DFT results

formula	symmetry	case	method	remark	result
In2AlMnEu	No. 123	-	GGA-PBEsol	without LO-TO splitting	highest Γ-point phonon frequency 455 1/cm
Cd3BeS4	No. 121	-	GGA-PBEsol	-	calculated energy gap 1.62 eV
CsKSe	P4/nmm	-	GGA-PBEsol	-	hole effective mass mh* harmonically averaged over directions 1.482 mₑ; Hill shear modulus 6.97 GPa; modulus of elasticity (Hill average) 18.25 GPa; elastic stiffness c11 26.60 GPa; elastic stiffness c12 6.03 GPa
B2 MoW	-	-1% biaxial strain in the (001) plane	optB88-vdW	-	lowest ω_opt(Γ) (< 0 if imaginary) 176.8 1/cm